{"compound": "p(2×2) asymmetric-dimer reconstruction of clean Ge(100)", "system": "F atom (bonded to C; F-C 1.34 Å; one of 2 alike) of intact adsorbed hexafluorobutadiene, areal coverage of 0.78 per square nanometer", "method": "r2SCAN+rVV10", "vertical offset Δz from the highest non-H atom of the pre-adsorption surface [Å]": 1.5}
{"compound": "Mo2C", "space_group": "Pbcn", "system": "Pd on C's site, rich limits set by the pure elements or spontaneous vacancies, ignoring other compounds", "method": "RPBE on r2SCAN geometries", "remark": "not checked against measurements", "heat of solution of bulk palladium at the Mo-rich limit [eV]": 4.88, "heat of solution of bulk palladium at the C-rich limit [eV]": 5.43}
{"compound": "the gas-phase dissociative ionization e⁻ + Ti(SiMe3)(OMe)3 → Ti(OMe)3⁺ + SiMe3 + 2 e⁻", "method": "B2GP-PLYP-D3(BJ)//ωB97X-D3(BJ)", "remark": "not checked against measurements", "thermodynamic threshold energy at 0 K [eV]": 8.60}
{"compound": "the aqueous cleavage of the Ge-Si bond of Ge(SiH3)(OH)F-SiH3 (a cluster model of SiGe) by water", "system": "3 further explicit waters, in pure water, associative path", "method": "LC-ωPBE-D3(BJ)/SMD//B3LYP-D4", "remark": "this method missed its lab check; the change with temperature is unreliable; ωB97M-V's barriers for Ge and SiGe are far above those from measured etch rates", "base-10 logarithm of the per-bond Eyring rate (s⁻¹) in neat water at 80 °C": -13.4, "base-10 logarithm of the per-bond Eyring rate (s⁻¹) in neat water at 160 °C": -10.1}